Calculated properties

- calcite-type ScBO3: r²SCAN+U ΔHf -3.36 eV/atom
- Y4Ra3O9 (R-3): r²SCAN+rVV10 mass density 7.06 g cm⁻³, energy relative to competing phases -20 meV/atom, energy of cohesion 6.48 eV/atom
- AlFeNb (Amm2): r²SCAN elongation of the Wulff shape 1.07, flatness of the Wulff polyhedron 1.02, Wulff-shape surface energy Σγ_hkl A_hkl/ΣA_hkl 2.36 J m⁻², 5 nm particle formation energy -0.037 eV/atom, ECS sphericity 0.97
- FeCH3PO3·H2O (P21): r²SCAN+rVV10 mass density 2.41 g cm⁻³, energy relative to competing phases 44 meV/atom, energy of cohesion 4.44 eV/atom
- (100)-oriented CdCl2 surface (I-42d): r²SCAN+rVV10 surface formation energy 0.17 J m⁻²
- Ga4Y3 (Immm): r²SCAN mass density 5.72 g cm⁻³, energy relative to competing phases 1 meV/atom, energy of cohesion 4.15 eV/atom, DOS at EF 0.45 per eV per atom
- (10-11)-oriented HfNi2Sb surface (P63/mmc), treated as non-magnetic: r²SCAN surface formation energy 1.76 J m⁻²
- monoclinic TiBr4: r²SCAN+rVV10 net magnetization 0.00 μB per atom
- Mn5Fe4O12 (P-1): r²SCAN+U largest local moment 3.98 μ_B, magnetisation μ0M 0.15 T, energetic preference for ferromagnetism over the lowest-lying alternative ordering -130 meV per magnetic atom
- Sr5Si2N6 (C2/c): r²SCAN net magnetization 0.00 μB per atom
- Co3Mn5 (P4/mmm): r²SCAN average energy of a set of vacancies 1.76 eV
- (001)-oriented Ti4HfN4 surface (I4/m): RPBE (remark: on (001), next to Hf and Ti) RPBE energy barrier for N2 dissociation from the molecularly adsorbed state 0.64 eV, E_ads(dissociated N2, adjacent fragments, RPBE) -0.79 eV
- Pa2Pb2O7 (Cc): r²SCAN modulus of rigidity (G) 39 GPa, Young's modulus E 99 GPa
- (001)-oriented Al5Mn2Sc surface (I4/mmm): r²SCAN Cl adsorption energy (r2SCAN) -1.985 eV
- MoCoCa2O6 (C2/m): r²SCAN+U net magnetization 0.00 μB per atom
- Ru4ZnP2 (Pnma), (201) surface: RPBE surface formation energy 1.53 J m⁻²
- (210)-oriented BiAuPd2 surface (Fm-3m): RPBE surface formation energy 0.61 J m⁻²
- (331)-oriented SnHfCu2 surface (Fm-3m): r²SCAN work function Φ 4.67 eV
- HgGeS (P21/m): r²SCAN+rVV10 lowest E_f (antisite pair) 0.83 eV
- TiHf12N7 (R-3): GGA-PBEsol volume 14.5 Å³/atom
- L12 Au3Ag: r²SCAN+rVV10 mass density 16.95 g cm⁻³, energy relative to competing phases -11 meV/atom, energy of cohesion 3.71 eV/atom, DOS at EF 0.26 per eV per atom
- CsBaFe4As4 (Cmmm), (010) surface: r²SCAN (remark: on (010), O next to Ba and Cs, H to As, Ba and Cs) energy barrier for H2O dissociation from the molecularly adsorbed state (r²SCAN) 0.43 eV, r2SCAN transition-state energy for H2O dissociation -0.296 eV
- MgGeTeO6 (P-31c): DD-r²SCANH with spin-orbit coupling difference between the lowest direct and fundamental band gaps (E_dir − Eg) in DD-r2SCANH 0.11 eV
- Co8SbO16P3F4 (P1): r²SCAN+U volume 11.6 Å³/atom